First-principles data

When WAlGe (P3212) is calculated with r2SCAN, the absorption of a small sphere in water (400 to 700 nm) is 7.7 μm²/μm³ and the absorption of a small sphere in water (700 to 1350 nm) is 3.4 μm²/μm³.
We ran r2SCAN+rVV10 shifted to the HSE06 gap on Cl$_6$KLiPt (P312, #149) and found that its onset of direct absorption at 1 per μm is 3.53 eV, its computed onset above band gap is 0.07 eV, its onset of direct absorption at 10 per μm is 3.65 eV, its direct absorption at 589 nm is 0.00 per μm and its efficiency of an ideal solar cell 0.5 μm thick by direct absorption is 1.2 %.
When Cs2NbTe3 (Cmcm) is calculated with r2SCAN+rVV10, the effective density of valence states at 300 K is 8.2e+20 per cm³, the distance to the next valence band of its spin is 0.00 eV and the distance to the valence top of the other spin is 0.50 eV.
When As$_2$LaZn$_2$ (P$\bar{3}$m1, #164) is calculated with r2SCAN, the electrons per atom (filled shells, La 5d) is 2.3, the band centre from the Fermi level (filled shells, La 5d) is -3.33 eV, the electrons per atom (filled shells, La 4f) is 0.2, the band centre from the Fermi level (filled shells, La 4f) is -2.28 eV, the electrons per atom (filled shells, Zn 3d) is 10 and the band centre from the Fermi level (filled shells, Zn 3d) is -8.20 eV.